Within r²SCAN, the hexagonal PdTe (101̄0) surface (10.8-Å-thick slab) is found to have a surface energy σ of 0.45 J/m^2.
orthorhombic TiRuIrSn (Imm2) was studied in r2SCAN+D3(BJ)-ATM, where its average DOS within approximately ±0.4 eV of the Fermi level equals 0.324 states/eV per atom.
Within PET-OMat-S (machine-learned potential), the hexagonal YZrCu₂Ga₂ (112̄0) surface (P6̄m2) (4.2-Å-thick slab) is found to have a surface energy σ of 1.44 J/m^2.
Within MACE-MPA-0 (machine-learned potential), tetragonal Y₂PdPtGa₄Al₈ (I4/mmm) is found to have a formation enthalpy of -0.58 eV/atom.
The (100) surface of Zr2IrPtSi2 (Pmn21) (5.8 Å film) was studied in SCAN+rVV10, where its average DOS within approximately ±0.2 eV of the Fermi level equals 0.785 states/eV per atom.
A neutral Ni vacancy (12-fold site) in Ni2Si (Pmmn) (36-atom cell) was studied in SOGGA11, where its average DOS within approximately ±0.4 eV of the Fermi level equals 0.478 states/eV per atom.
The (110) surface of Cd2HgTe3 (Cmc21) (13.8 Å film) was studied in HSE06, where its calculated smallest valence-to-conduction band gap at the same k-point equals 1.746 eV.
Within r²SCAN, a gallium substitutional on zinc in tetragonal BeZnTe₂ (I4̄2d) (1 in every 8 substituted) (remark: doubtful) is found to have a M_tot per cell of 0.111 μB and a highest spin moment of any atom of 0.030 μB.
Within HSE06, a neutral W vacancy (site 1 of 4) in Ta2W4Mo (Cm) (28-atom cell) is found to have an average DOS within approximately ±0.4 eV of the Fermi level of 0.465 states/eV per atom.
A neutral interstitial hydrogen atom in monoclinic Ir₃Ni₇ (C2/m) (cell size N_atoms = 30) was studied in mBEEF, where its average DOS within approximately ±0.4 eV of the Fermi level equals 1.438 states/eV per atom.
Within EAM (force field), tetragonal W₅Ta₄ (I4/mmm) is found to have a single-crystal elastic constant C44 of 122.6 GPa, a max. Γ phonon freq. (computed cell) of 189.3 cm⁻¹, a Poisson's ratio (Hill) of 0.312, a longitudinal wave speed c_L in a polycrystal of 4.665 km/s, a transverse sound velocity v_t of the polycrystalline aggregate of 2.440 km/s and a Debye temperature from elastic wave velocities of 318.1 K.
Within r²SCAN, a lanthanum substitutional on lutetium in fergusonite LuNbO₄ (C2/c) (1 in every 4 substituted) is found to have a calculated largest spacing between adjacent energy levels near the Fermi level of 4.153 eV and a calculated E_gap (HOMO-LUMO) of 4.153 eV.
the monoclinic TiSiNbGe₃ (100) surface (C2) (6.4-Å-thick slab) was studied in PET-OMat-S (machine-learned potential), where its surface energy σ equals 1.48 J/m^2.
A tin substitutional on aluminum (site 1 of 4) in trigonal NiCu₅Al₄ (P3m1) (25% Sn doping) was studied in HSE12s (remark: doubtful), where its M_tot per cell equals 1.394 μB and its highest spin moment of any atom equals 1.444 μB.
Within HSE06, the orthorhombic Mg₂Y₃Au₃In (010) surface (Amm2) (19.5-Å-thick slab) is found to have an average DOS within approximately ±0.2 eV of the Fermi level of 0.617 states/eV per atom.
F substituting for N (next to 2 Nb and 3 Ta) in TaNbN2 (P321) (1 in 18) was studied in HSE06 (remark: doubtful: it includes the strain energy of another functional's geometry), where its substitution energy equals 2.38 eV.
the trigonal HfCo₂P₂ (101̄1) surface (P3̄m1) (13.9-Å-thick slab) was studied in PET-OMat-S (machine-learned potential), where its surface energy σ equals 1.35 J/m^2.
the tetragonal NbNi (110) surface (P4/mmm) (9.6-Å-thick slab) was studied in v2-sregTM, where its average DOS within approximately ±0.2 eV of the Fermi level equals 1.063 states/eV per atom.
A silver substitutional on aluminum in orthorhombic perovskite ScAlO₃ (1 in every 8 substituted) was studied in LDA, where its M_tot per cell equals 2 μB and its highest spin moment of any atom equals 0.753 μB.
Within HSE06, the tetragonal Ba₂As (100) surface (I4/mmm) (4.9-Å-thick slab) is found to have a calculated band-gap energy of 0.00 eV.
The (111) surface of K2Pt (Fm-3m) (8.6 Å film) was studied in HISS, where its calculated band-gap energy equals 2.16 eV.
Within PBEsol, the tetragonal ZrAg₂ (100) surface (I4/mmm) (8.8-Å-thick slab) is found to have a surface energy σ of 1.81 J/m^2.
Within CAM-B3LYP, θ-Al₂O₃ (C2/m) is found to have a calculated largest spacing between adjacent energy levels near the Fermi level of 10.24 eV and a calculated E_gap (HOMO-LUMO) of 10.24 eV. In the lab, it shows a band gap of 7.4 eV (θ).
Within EV93, the (100) surface of In3Ga2Te5 (C2/m) (10.9 Å film) (remark: doubtful) is found to have an average DOS within approximately ±0.2 eV of the Fermi level of 0.228 states/eV per atom.